Calculated properties

Σ43 (335)[1-10] symmetric tilt grain boundary in diamond-cubic Si
functional: HSE06 hybrid DFT
remark: not checked against measurements; the cut leaves faces that lie above the crystal's plain ones; may depend on the cell's size
work of separation, W_sep: 2.91 J/m²

(415̄1) twin boundary in A3 Ru
functional: r2SCAN meta-GGA
remark: not checked against measurements
work of separation, W_sep: 4.65 J/m²

the (42-63) twin boundary in WC-type MoP
functional: RPBE
remark: not checked against measurements
work of separation, W_sep: 2.39 J/m²

the Σ9 (111)/(-1-15)[1-10] asymmetric tilt grain boundary in rock-salt TiC
functional: RPBE
remark: not checked against measurements
work of separation, W_sep: 3.18 J/m²

Σ97 (5 5 12)[1-10] symmetric tilt grain boundary in bcc W
functional: DFT (PBEsol)
remark: not checked against measurements
work of separation, W_sep: 5.87 J/m²

Σ7 (41-50) twin boundary in WC-type WC
functional: r2SCAN meta-GGA
remark: not checked against measurements
work of separation, W_sep: 4.87 J/m²

Σ9 (114)[1-10] symmetric tilt grain boundary in bcc Mo
functional: r2SCAN meta-GGA
remark: not checked against measurements
work of separation, W_sep: 4.62 J/m²

CsCl-type RuSi(110)/6.7 Cl atoms per nm²/CsCl-type RuSi(110) junction, layers listed bottom to top, close-packed directions aligned
functional: DFT (PBEsol)
remark: the same calculation in r2SCAN missed its lab check; an idealized interface; the parted faces rebuild
work of separation at the weakest cut: 0.82 J/m²

(111)-oriented Al₃Sc–H–Al₃Sc sandwich with AuCu3-type leads and 8.1 interlayer atoms per nm², bottom layer named first, in-plane close-packed rows parallel, upper lead aligned with lower lead
functional: DFT (PBEsol)
remark: the same calculation in r2SCAN missed its lab check; an idealized interface; a lower structure may exist
work of separation at the weakest cut: 1.66 J/m²

the Σ15 (5-12)[11-2] symmetric tilt grain boundary in fcc Cu
functional: DFT (PBEsol)
remark: not checked against measurements
work of separation, W_sep: 3.00 J/m²

(311) twin boundary in rutile SnO2
functional: HSE06 hybrid DFT
remark: not checked against measurements; the cut leaves faces that lie above the crystal's plain ones
work of separation, W_sep: 2.36 J/m²

(505̄4)-twin boundary in WC-prototype TaN
functional: RPBE
remark: not checked against measurements; a lower structure may exist; the cut leaves faces that lie above the crystal's plain ones
work of separation, W_sep: 3.38 J/m²